Simulation summary

Task: estimate the HSE06 on r²SCAN geometries result for an In atom (neighbours O at 2.09, 2.11, 2.13, 2.18 and 2.23 Å; nearest metal Zn at 2.97 Å; 2.16 Å from the defect) at an O vacancy with one H 2.5 Å away (charge 0; as H on metal; the missing O was bonded to 3 In; the metals nearest to the vacant site are In at 2.1 Å, In at 2.1 Å, In at 2.2 Å, Zn at 2.9 Å and Ga at 3.5 Å) in amorphous InGaZnO4 cooled from the melt at 3 K/ps (remark: not checked against measurements; a learned potential made the glass; it may ionize in a larger cell; this method's Ga and In couplings were 30 to 70% too small in two measured radicals; the isotropic part lacks core polarization; this form is never the stable one in HSE06).
Answer: isotropic hyperfine constant A_iso of ¹¹⁵In 900 MHz, A_min(¹¹⁵In) (hyperfine principal value of smallest magnitude) 866 MHz, intermediate-magnitude principal value of the ¹¹⁵In hyperfine tensor 867 MHz and principal ¹¹⁵In hyperfine coupling constant of greatest magnitude 967 MHz